formula	symmetry	system	theory	remark	transverse strain (perpendicular to the load and to [2-1-10], at 12.5% tensile strain) [%]	transverse strain (perpendicular to the load and to [2-1-10], at 13.1% tensile strain) [%]	transverse strain (perpendicular to the load and to [2-1-10], at 15% tensile strain) [%]
AlN	P63mc	ordered alloy with S on 1 of 8 N sites, wurtzite structure, neutral Al8N7S cell of symmetry P3m1, in tension along [0001], other stresses relaxed	DFT (r2SCAN)	run without spin, though a magnetic state lies lower at the highest stress	-1.4	-1.4	-1.1